{"compound": "O-Mo(NtBu)2(NMe2)* on amorphous Al2O3 (7.2 OH nm⁻²) formed from (tBuN)2(NMe2)2Mo and O-H* by HNMe2 elimination", "system": "reaction Mo(NtBu)2(NMe2)* + H2 → MoH(NtBu)2* + HNMe2, surface cell area 2.22 nm²", "method": "r2SCAN+rVV10", "remark": "one patch of a glass that a learned potential made; the precursor's own reaction is doubtful; the slab has a lower form", "Bader charge of the reacting Al atom at the transition state [e]": 2.59, "Bader charge of the reacting Mo atom at the transition state [e]": 2.32, "Bader charge of the reacting N atom at the transition state [e]": -1.31}